With PET-OMat-S (machine-learned potential), we obtain for ScSbSe in P4/nmm a V/N of 24.3 Å³ per atom.

With MACE-MPA-0 (machine-learned potential), we obtain for Ti4IrPt in P4/mmm a V/N of 15.6 Å³ per atom.